| crystal | symmetry | system | theory | remark | result |
|---|---|---|---|---|---|
| dissociative (e,2e) reaction of gas-phase SiF(NH2)3 leading to neutral Si(NH2)3 and the F⁺ ion | - | - | B2GP-PLYP-D3(BJ)//ωB97X-D3(BJ) | not checked against measurements | thermochemical onset at 0 K 24.36 eV |
| Ge | Fd-3m, No. 227 | under [211] uniaxial tensile stress | r2SCAN | - | tensile stress (true) at 15% extension 13.6 GPa; tensile stress (true) at 17.5% extension 14.3 GPa; tensile stress (true) at 20% extension 14.5 GPa; tensile stress (true) at 22.5% extension 14.1 GPa |
| β-Si3N4(0001) with 6.0 OH and 6.0 NH per nm² | - | reaction O-H* + HfCp2Me2 → O-Hf(C5H5)Me2* + CpH (HfCp2Me2 = bis(cyclopentadienyl)dimethylhafnium), 1.50 nm² cell, gas at 10 Pa | transition-state theory on ωB97M-V//r²SCAN+rVV10 | r2SCAN+rVV10 missed its lab check on sticking probabilities; the slab has a lower form; with estimated vibrations | log10(r_net / s⁻¹) per site at 150 °C, competing reactions neglected -14.6; log10(r_net / s⁻¹) per site at 250 °C, competing reactions neglected -12.2; log10(r_net / s⁻¹) per site at 350 °C, competing reactions neglected -10.5; log10(r_net / s⁻¹) per site at 450 °C, competing reactions neglected -9.2 |
| CoH(PF3)2* → CoH(PF3)* + PF3* on Co(0001) | - | - | harmonic transition-state theory on optB88-vdW//rev-vdW-DF2 | the same calculation in rev-vdW-DF2 missed its lab check on barriers; a ligand is bound by another atom than usual; an earlier saddle may be higher; the saddle is mainly another motion than the bond's breaking | log10 kb (s⁻¹ per site, unit coverages) at 300 °C 7.2 |
| bare Mo(110) surface | - | reaction HCOOH → O2CH* + H* (by O-H scission), surface cell area 1.12 nm², p = 10 Pa | transition-state theory on r²SCAN+rVV10 | this method missed its lab check on sticking probabilities; with estimated vibrations | log10(r_net / s⁻¹) per site at 150 °C, competing reactions neglected 4.6; log10(r_net / s⁻¹) per site at 250 °C, competing reactions neglected 4.5; log10(r_net / s⁻¹) per site at 350 °C, competing reactions neglected 4.5; log10(r_net / s⁻¹) per site at 450 °C, competing reactions neglected 4.5 |
| bare W(110) surface | - | TiCl4 adsorbed, surface cell area 1.13 nm², p = 10 Pa | transition-state theory on rev-vdW-DF2//r²SCAN+rVV10 | this method missed its lab check on desorption | log₁₀ of the equilibrium fractional surface coverage of the undissociated molecule at 250 °C, reactions excluded 0.0 |
| gas-phase reaction HfCl4 + Si(NH2)4 → Hf(NH2)Cl3 + SiCl(NH2)3 | - | second reactant: a molecular model of an amino group; surface modeled: silicon nitride | ωB97X-D3(BJ) | - | Hf-N distance (new bond, first product) 2.00 Å; MBO of the newly formed Hf–N bond in product 1 1.21; Hirshfeld partial charge on the Hf atom of the first product 0.70 e; r(Si–Cl) for the bond formed in the second product 2.07 Å; Mayer bond order of the new Si-Cl bond in the second product 1.10; Si Hirshfeld charge (product 2) 0.44 e |
| CoAl | Pm-3m, No. 221 | suspended (110)-oriented film, 2.99 nm in thickness,, number of atomic layers: 15, T: 300 K, transport axis: [001] | PBEsol | not checked against measurements | ballistic conductance per unit width at E − EF = -0.2 eV 20.5 G₀/nm; ballistic conductance per unit width at E − EF = -0.1 eV 19.4 G₀/nm; ballistic conductance per unit width at E − EF = +0.1 eV 22.8 G₀/nm; ballistic conductance per unit width at E − EF = +0.2 eV 28.6 G₀/nm |